DFT results

α-GaAgO<sub>2</sub> in R-3m, rhombohedral | r2SCAN | thermal pressure at 300 K (a): 3.8 MPa/K | thermal pressure at 300 K (b): 3.8 MPa/K | thermal pressure at 300 K (c): 3.3 MPa/K
TiZrN<sub>2</sub> in P4/mmm, tetragonal | r2SCAN | thermal pressure at 300 K (a): 6.8 MPa/K | thermal pressure at 300 K (b): 6.8 MPa/K | thermal pressure at 300 K (c): 6.2 MPa/K